Calculations on Hg₃Zn₃Se₄Te₂ (P3m1, no. 156) with PET-OMAD-S (machine-learned potential) yield a bulk modulus of 51 GPa.
With MACE-MPA-0 (machine-learned potential), we obtain for Pt₂PdNiSi₄ (Pm, no. 6) a bulk modulus of 171 GPa.
With Stillinger-Weber (force field), we obtain for Cd₃Zn₂STe₄ (Cm, no. 8) a bulk modulus of 50 GPa.
With GGA-PBEsol, we obtain for MnFePdNi (P2/m, no. 10) (remark: not the ground state) a bulk modulus of 173 GPa.
With GGA-PBEsol, we obtain for Y4SeS2 (R-3m) a bulk modulus of 78 GPa.
With r²SCAN, we obtain for Zn₇Cu (Fmmm, no. 69) a bulk modulus of 93 GPa.
Calculations on Ba2SnAsBi (Cmc21) with MACE-MPA-0 (machine-learned potential) yield a bulk modulus of 30 GPa.
Calculations on MoWO₅ (Amm2, no. 38) with PET-OMat-S (machine-learned potential) yield a bulk modulus of 175 GPa.
Calculations on ZrNbSe₂Te₂ (P3̄m1, no. 164) (with the lattice vectors of ZrTiSe₂Te₂) with rev-vdW-DF2 yield a bulk modulus of 40 GPa.
With PET-OMat-S (machine-learned potential), we obtain for SbS (P6₃/mmc, no. 194) a bulk modulus of 66 GPa.
With MACE-MPA-0 (machine-learned potential), we obtain for NbNi (P4/mmm) a bulk modulus of 190 GPa.
Calculations on La₂Ni₄P₃ (I4̄m2, no. 119) with MACE-MPA-0 (machine-learned potential) yield a bulk modulus of 121 GPa.